Simulation summary

- Nb3CrN4 (R-3m), on the lattice of Hf3CrN4: LDA (remark: doubtful) net magnetic moment μ 0.26 μB per atom
- CH3F (#14): rVV10 average volume per atom 8.8 Å3/atom
- ordered Sc2GeTe0.25Se0.75 (#166), cell parameters taken from Sc8Si4TeSe3: r²SCAN (remark: doubtful: differences from other cells or methods may come from unequal k-meshes, smearings or other settings) Hill-averaged shear modulus G_H 49.54 GPa, aggregate Young's modulus Y (VRH) 123.3 GPa, elastic constant C11 140.3 GPa, elastic constant C12 46.97 GPa, elastic constant C13 52.99 GPa, elastic constant C33 137.4 GPa
- FrRb2VTe4 (I-42m), on the lattice of FrRb2TaTe4: DSH calculated lowest direct band-gap energy E_dir 2.581 eV